1. H-covered Si(001)-2×1, reaction SiHCl3(g) + H* → SiHCl2* + HCl(g) (exchange with a surface group; the two bonds swap partners) at a surface Si atom, 2.36 nm² cell: ωB97M-V//r²SCAN+rVV10 (remark: not checked against measurements) activation barrier relative to the adsorbed state 2.13 eV, ΔE‡ measured from the infinitely separated reactants 1.75 eV, barrier for the back reaction of the adsorbed products 1.39 eV, overall energy barrier including desorption (largest rise from any state to a later one) 2.13 eV
2. the gas-phase dissociative electron attachment e⁻ + AlEtCl → AlEt + Cl⁻: CCSD(T)//ωB97X-D3(BJ) (remark: not checked against measurements) thermochemical threshold Eth(0 K) 0.08 eV
3. gas-phase dissociation Mg(OMe)⁺ → Mg⁺ + OCH3: ωB97M-V//ωB97X-D3(BJ) (remark: not checked against measurements) dissociation energy at 0 K 2.64 eV
4. gas-phase reaction SeMe(OiPr) → SeMe + OiPr: ωB97M(2)//PBE0-D3(BJ) (remark: not checked against measurements) enthalpy of bond dissociation at 298 K 236.2 kJ/mol